Nb-Co compound NbCo5 (Cmmm) | r2SCAN meta-GGA | mean ε2 over 800–2500 nm (interband only, no Drude term): 47
BaO7P2Pb (Pnma) | r2SCAN meta-GGA | linear pressure coefficient of E_g: 50.2 meV/GPa | calculated V(dE_g/dV): -3.13 eV | calculated volume deformation potential of the minimum direct band gap: -3.64 eV | bulk modulus B: 62.2 GPa
strontium copper gallium germanide Sr2Cu3Ga4Ge (P-4m2) | r2SCAN meta-GGA | spectral width of the hyperbolic regime: 0.00 eV | mean ε2 over 800–2500 nm (interband only, no Drude term): 41
As2SnTe3Y6 (C2/m) | r²SCAN+rVV10 | Y–As nearest-neighbor distance: 2.86 Å | Y–Sn nearest-neighbor distance: 2.98 Å | Y–Te nearest-neighbor distance: 3.08 Å